At the r2SCAN on HSE06 geometries level, Li on Zn's site next to Mg on Zn's site in wurtzite ZnO [P63mc] (charge 0, spin 1/2, about Cs symmetry) shows a total spin-up minus spin-down population of the Li atoms of 0.00 electrons, a total spin-up minus spin-down population of the Mg atoms of 0.00 electrons, a total spin-up minus spin-down population of the O atoms of 0.86 electrons and a total spin-up minus spin-down population of the Zn atoms of 0.14 electrons.